Computed values

With LAK on r²SCAN geometries, we obtain for a Zn atom (bonded to 4 O; 3.24 Å from the defect) at interstitial H (charge -1; as a hydroxyl; nearest metals Zn at 2.4 Å, Zn at 2.4 Å, Zn at 2.5 Å, Zn at 2.6 Å and Ga at 2.7 Å) in amorphous Ga-Zn oxide (Ga:Zn = 1:1) (remark: such values missed their lab check; a learned potential made the glass; metals trap two of the electrons; includes a lasting rearrangement of the glass) a ⁶⁷Zn C_Q of -15.4 MHz. With DFT-HSE06, we obtain for Na on Ga's site in zinc-blende GaAs (F-43m) (charge -1, spin 1/2, about C3v symmetry, nucleus: Na with 4 As at 2.65 to 2.68 Å, part of the defect, 2.68 Å from the atom with the most spin) a ²³Na nuclear quadrupole coupling constant of 1.38 MHz, an asymmetry parameter of the electric-field-gradient (EFG) tensor of 0.00, a ∫(ρ↑ − ρ↓) dV over the atom's Voronoi cell of 0.070 electrons, a net s-electron spin within the atom's projector augmented-wave sphere of 0.002 electrons and a site-projected net spin of p character (PAW sphere) of 0.010 electrons. With r²SCAN+rVV10 + harmonic transition-state theory on rescaled rev-vdW-DF2 geometries and vibrations, we obtain for migration of the N atom deeper into tetragonal WSi2 at its Si-terminated (112) surface (weakest-bound of 8 N adatoms per supercell (9.7 atoms/nm²), from its preferred subsurface site in the top 2.15 Å to its preferred site 2.15 to 4.3 Å below the surface, others still adsorbed) (remark: not checked against measurements; the layer reconstructs the surface, and other reconstructions may be lower) a common logarithm of the first-order rate constant (s⁻¹) at 200 °C of -22.7, a common logarithm of the first-order rate constant (s⁻¹) at 300 °C of -16.4 and a common logarithm of the first-order rate constant (s⁻¹) at 400 °C of -12.1. With optB88-vdW//rev-vdW-DF2, we obtain for Si3H8(ads) → SiH3SiHSiH3(ads) + H(ads) on Si-terminated IrSi(011), axes b < a < c, at an F precoverage of 5.1 nm⁻² (supercell area of 1.57 nm²) (remark: the same calculation in rev-vdW-DF2 missed its lab check on clean surfaces' barriers; an adsorbed state may be short-lived; it may split as it lands; the saddle is mainly another motion than the bond's breaking) an activation energy from the adsorbed reactant of 0.08 eV. Calculations on a freestanding (0001) thin film (t = 0.65 nm) of osmium (P63/mmc, No. 194) (thickness: 3 atomic layers, top-side adsorbate: ordered F at 7.7 atoms/nm², temperature: 300 K, transport direction: [11-20], partitioning: atomic-sphere projection) with DFT-r2SCAN yield a proportion of the total ballistic conductance G_bal in the fluorine adlayer of 2.7 %, a relative contribution of atomic layer 1 from the top to the ballistic conductance of 43.4 %, a relative contribution of atomic layer 2 from the top to the ballistic conductance of 15.3 % and a relative contribution of atomic layer 3 from the top to the ballistic conductance of 38.6 %. Calculations on C in bcc W (at the Σ13 (431)[-111] STGB) (interstitial, 0.98 solute atoms/nm²) with PBEsol + spin-orbit coupling + Landauer transport (remark: the same calculation in r2SCAN missed its lab check on pure metals' clean boundaries; the functionals differ widely on the added resistance; may not be converged) yield a ΔRA relative to the clean boundary of 0.010 fΩ m², an areal resistance of 1.56 fΩ m², an electron reflection coefficient R (mean) of 54.5 % and a Landauer conductance divided by cross-sectional area of 0.3496 ×10¹⁵ S/m². With TASK on r²SCAN geometries, we obtain for bulk AlSb (F-43m) in which 3.12% of the aluminum sites are occupied by germanium (impurity density 5.4×10²⁰ cm⁻³) (periodically arranged neutral impurities, cell dimensions from r2SCAN+rVV10 for the undoped crystal, no spin-orbit interaction) (remark: not checked against measurements; one dopant per cell can't show mixed charge states) a number of free charge carriers in the host bands per impurity atom of 0.00. With ωB97M-V//ωB97X-D3(BJ), we obtain for gas-phase electron-impact dissociative ionization of CoCl2(THF) to CoCl(THF)⁺ + Cl, with 2 electrons outgoing (thf: tetrahydrofuran) (remark: not checked against measurements) a minimum energy thermochemically required for the reaction at 0 K of 10.78 eV.